Calculated properties

r2SCAN predicts that a (103) slab of Ga2 Pd2 Sm1 in I4/mmm, tetragonal (slab: large) has a DFT-r2SCAN CO adsorption energy of -1.22 eV.
r2SCAN predicts that As6 Ir7 Mg4 in Im-3m, cubic has a DFT-r2SCAN CO adsorption energy of -1.921 eV.
r2SCAN predicts that a (100) slab of ordered Hf0.75Zr0.25N in Pm-3m, cubic (slab: large) has a DFT-r2SCAN CO adsorption energy of -1.438 eV.
r2SCAN gives a (210) slab of As1 Hf1 Mn1 in Pnma, orthorhombic a DFT-r2SCAN CO adsorption energy of -1.96 eV, an E_ads(C) from r2SCAN of 2.11 eV and an atomic carbon adsorption energy minus CO adsorption energy from the r²SCAN meta-GGA of 4.07 eV.
r2SCAN gives the (001) surface of WAl in P4/nmm (slab: large) a DFT-r2SCAN CO adsorption energy of -1.219 eV.
r2SCAN gives Pd9 Si2 in Pnma, orthorhombic (remark: −1.65 eV on another face) a DFT-r2SCAN CO adsorption energy of -1.911 eV.
r2SCAN gives a (110) slab of Heusler Co2MnSb in Fm-3m, cubic a DFT-r2SCAN CO adsorption energy of -2.13 eV, an E_ads(C) from r2SCAN of 1.69 eV and an atomic carbon adsorption energy minus CO adsorption energy from the r²SCAN meta-GGA of 3.82 eV.
r2SCAN predicts that Ta2AlC MAX phase (remark: −1.74 eV on another face) has a DFT-r2SCAN CO adsorption energy of -2.917 eV.
r2SCAN predicts that a (100) slab of osbornite (titanium nitride) has a DFT-r2SCAN CO adsorption energy of -0.749 eV.
r2SCAN predicts that a (101) slab of Ge1 Pt1 Y1 in Pnma, orthorhombic has a DFT-r2SCAN CO adsorption energy of -1.577 eV.
r2SCAN gives a (10-14) slab of C2 Ta1 Zr1 in R-3m, rhombohedral (slab: large) a DFT-r2SCAN CO adsorption energy of -0.77 eV.
r2SCAN predicts that a (10-12) slab of Co1 Cu1 Sn2 Zr2 in P3m1, trigonal has a DFT-r2SCAN CO adsorption energy of -2.53 eV.